rev-vdW-DF2 predicts that the band of the symmetric C-H stretch of CH3 bonded to N (2 modes per cell) at the reacting site after the step SiMe3(NMe2) → SiMe3* + NMe2* on bare α-quartz SiO2(0001), closed by siloxane bridges (1.4 nm² supercell) (remark: such values missed their lab check in r2SCAN+rVV10; the product may have lower forms) has an intensity-weighted centroid of the harmonic frequencies of 2894 cm⁻¹.